## α-Al2O3, H–Mg defect pair (H_{i}–Mg_{Al}), net magnetization 0 μB (q = 0), 1 μB (q = -1), metastable geometry for q = 0
DD-r2SCAN + one-dimensional multiphonon theory with HSE06 coupling results
remark: one charge is never the lowest (negative U); one vibration describes it poorly; from an extrapolated curve; such values missed their lab check badly, and real capture can be far faster
direct multiphonon capture cross-section at 300 K (electron capture at charge 0): 1.2e-17 cm²

## 4H-SiC, vacancy–O defect pair (V_{C}–O_{C}), first defect on the hexagonal (h) and second on the cubic (k) C site, net magnetic moment 1 μB when the charge is +1 and 0 μB when it is 0
r2SCAN + one-dimensional multiphonon theory with HSE06 coupling results
remark: from an extrapolated curve; other routes probably dominate; such values missed their lab check badly, and real capture can be far faster
direct multiphonon capture cross-section at 300 K (electron capture at charge +1): 5.6e-18 cm²
direct multiphonon capture cross-section at 300 K (hole capture at charge 0): 5.1e-18 cm²

## anatase TiO2 in I4_1/amd, N incorporated on the O sublattice (N_{O}), net magnetization 1 μB (q = +2), 0 μB (q = +1), metastable geometry for q = +2
HSE06 + one-dimensional multiphonon theory results
remark: one charge is never the lowest (negative U); the host also self-traps holes; from an extrapolated curve; such values missed their lab check badly, and real capture can be far faster
direct multiphonon capture cross-section at 300 K (hole capture at charge +1): 9.3e-19 cm²
direct multiphonon capture cross-section at 150 K (hole capture at charge +1): 1.7e-19 cm²
direct multiphonon capture cross-section at 450 K (hole capture at charge +1): 3.5e-18 cm²
direct multiphonon capture coefficient at 300 K (hole capture at charge +1): 9e-12 cm³/s
activation energy of the capture cross-section near 300 K (hole capture at charge +1): 0.08 eV

## monoclinic HfO2 in P2_1/c, La–C defect pair (La_{Hf}–C_{O}), O site with Hf coordination number 3 and average bond distance 2.08 Å, supercell moment 1 μB for charge +2, 2 μB for charge +1, metastable atomic arrangement for charge +2
HISS + one-dimensional multiphonon theory with HSE06 coupling results
remark: it has rearranged away from the named sites; one charge is never the lowest (negative U); the host also self-traps holes; from an extrapolated curve; other routes probably dominate; such values missed their lab check badly, and real capture can be far faster
direct multiphonon capture cross-section at 300 K (hole capture at charge +1): 2.5e-24 cm²

## wurtzite GaN in P6_3mc, F–P defect pair (F_{i}–P_{N}), μ_tot(q = 0) = 1 μB, μ_tot(q = -1) = 0 μB
HSE06 + one-dimensional multiphonon theory results
remark: one charge is never the lowest (negative U); from an extrapolated curve; near or past the s-wave limit, so it only shows fast capture; such values missed their lab check badly, and real capture can be far faster
direct multiphonon capture cross-section at 300 K (hole capture at charge -1): 3.3e-14 cm²
direct multiphonon capture cross-section at 150 K (hole capture at charge -1): 4e-14 cm²
direct multiphonon capture cross-section at 450 K (hole capture at charge -1): 3.6e-14 cm²
direct multiphonon capture coefficient at 300 K (hole capture at charge -1): 3.3e-07 cm³/s
activation energy of the capture cross-section near 300 K (hole capture at charge -1): 0.00 eV

## β-Ga2O3 in C2/m, vacancy–Hf defect pair (V_{Ga}–Hf_{Ga}), first Ga site 4-coordinate by O, mean 1.84 Å, second Ga site 4-coordinate by O, mean 1.84 Å, spin-only moments 1 μB (charge -1) and 0 μB (charge -2), charge -1 in a higher-lying local minimum
r2SCAN + one-dimensional multiphonon theory with HSE06 coupling results
remark: it has rearranged away from the named sites; one charge is never the lowest (negative U); such values missed their lab check badly, and real capture can be far faster
direct multiphonon capture cross-section at 300 K (electron capture at charge -1): 2.6e-20 cm²

## InGaZnO4 in P2/m, vacancy–W defect pair (V_{Ga}–W_{In}), ordered cation arrangement, at the In site with 6 O nearest neighbours, mean distance 2.19 Å, net magnetization 0 μB in charge state 0 and 1 μB in charge state -1, metastable structure in charge state 0
r2SCAN + one-dimensional multiphonon theory with HSE06 coupling results
remark: the same atoms are lower as another defect; one charge would lose its carrier to a band; such values missed their lab check badly, and real capture can be far faster
direct multiphonon capture cross-section at 300 K (electron capture at charge 0): 7.1e-22 cm²

## wurtzite AlN in P63mc, Ir on Al's site, net spin 2 μB at charge 0 and 3 μB at charge -1
r2SCAN + one-dimensional multiphonon theory with HSE06 coupling results
remark: from an extrapolated curve; other routes probably dominate; such values missed their lab check badly, and real capture can be far faster
direct multiphonon capture cross-section at 300 K (hole capture at charge -1): 7.3e-21 cm²